Computed values

At the PBEsol level, B11 AgTi (P4/nmm, no. 129) (ε_[110] = +2.4%, uniaxial) shows a lowest Γ-point phonon frequency excluding acoustic modes (imaginary reported as negative) of 93.10 1/cm.
At the PBEsol level, GdNaSe₂ (R3̄m, no. 166) ((0001) in-plane biaxial strain of -2.4%, no out-of-plane cell relaxation) shows a lowest Γ-point phonon frequency excluding acoustic modes (imaginary reported as negative) of 116.8 1/cm.
According to MACE-MPA-0 (machine-learned potential), GaY₃O (Pm3̄m, no. 221) has a lowest Γ-point phonon frequency excluding acoustic modes (imaginary reported as negative) of 120.3 1/cm.
According to PBEsol, Ti2Ag (I4/mmm) (+2% uniaxial strain along [100], other dimensions held) has a lowest Γ-point phonon frequency excluding acoustic modes (imaginary reported as negative) of 127.9 1/cm.